Computed values

clean Mo(110) vs. a-Si$_3$N$_4$ bearing 4.3 NH$_2$/nm² and 4.3 NH/nm², initial uptake of MoCl5 after the inhibitor pivalic acid (100 Pa; a layer with a one-molecule gap in each cell wherever it stays), precursor at 10 Pa
functional: transition-state theory on optB88-vdW//r²SCAN+rVV10 (no better than guessing on published processes)
remark: r2SCAN+rVV10 missed its lab check on sticking probabilities; first steps on ideal surfaces, not a film's selectivity; one patch of a glass that a learned potential made; the slab has a lower form; this approach missed its lab check on selectivity; uptake on Si3N4 is rough
log10 of the uptake rate on Mo(110) over that on Si3N4 (250 °C): 0.7